Calculated properties

crystal	system	method	remark	d(outermost film cations–first electrode plane) [angstrom]	buckling of the first electrode layer [angstrom]	Q_Bader/A of the electrode's nearer half [e/nm²]	average net charge on the film's outermost oxygen atoms from Bader analysis [e]	maximum height of the film's O atoms above its outermost cation plane [angstrom]
ferroelectric orthorhombic (Pca2_1) Hf0.5Zr0.5O2(111) sandwiched between short-circuited Ir(111) electrodes	6 cation planes thick, ordered alloy, fcc Ir strained to fit the film, abrupt single-domain model, polarization counted from cubic fluorite, with 1 O added for each outermost cation at its top interface, polarized toward the top interface, at the interface that the polarization points toward	r2SCAN+rVV10	not checked against measurements	3.34	0.17	5.34	-1.06	1.59